Calculated properties

Compound  Space group  Theory  Re(ε) at 633 nm  Imaginary part of the relative permittivity at 633 nm
Ba4CaLa3Te8  R-3m  r²SCAN+rVV10  3.5  0.96
FeMn3Ti2  R-3m  r2SCAN  -3.1  33